Within DFT (PBEsol), the band of the symmetric B-O stretch of OH bonded to B (mixed with the Si-O stretch of O bonded to B and Si; motion of the slab's own bonds; one mode per cell) at the reacting site before the step B-O-H* + Hf(NMe2)4 → B-O-Hf(NMe2)3* + HNMe2 (earlier: BCl3 binds at O-H and loses Cl as HCl, then H2O replaces the grafted group's Cl with OH, releasing HCl (twice)) on hydroxylated α-cristobalite SiO2(101) (single silanols, 4.9 OH/nm²) (1.6 nm² cell) (remark: not checked against measurements; less sure, as it couples to atoms that were held; rough, from few k-points) is found to have an IR band intensity per simulation cell (sum over both field directions parallel to the surface) of 62 km/mol.
The band of the up-and-down vibration of H bonded to three Ru (one mode per cell) at the reacting site after the step RuCp2 → C10H9Ru* + H* (RuCp2 dissociates at a C-H bond of a ring) on Ru(0001), with a quarter layer of O in hcp hollows (2×2) (1.0 nm² cell) was studied in r²SCAN+rVV10 (remark: not checked against measurements; the product may have lower forms), where its IR intensity per cell with the field normal to the surface equals 0.0 km/mol.
Within DFT (PBEsol), the band of the bend of OH bonded to In and Zn (the higher in wavenumber of 2 such; one mode per cell) at the reacting site before the step O-H* + O-SiH2(NHtBu)* → (O)2SiH2* + tBuNH2 (earlier: SiH2(NHtBu)2 binds at O-H and loses NHtBu as tBuNH2) on amorphous InGaZnO4 with 6.9 OH per nm² (1.2 nm² cell) (remark: not checked against measurements; one small patch, and a learned potential made the glass; rough, from few k-points) is found to have an IR band intensity per simulation cell (sum over both field directions parallel to the surface) of 75 km/mol.
The band of the bend of GeH bonded to Ge and two Si (2 modes per cell) at the reacting site after the step SiHCl3(g) → SiCl3* + H* (at the two atoms of one dimer (bare Ge and bare Ge)) on pristine Si(001)(2×1) (2.4 nm² cell) was studied in r²SCAN+rVV10 (remark: not checked against measurements; the product may have lower forms), where its IR intensity per cell with the field normal to the surface equals 0.3 km/mol.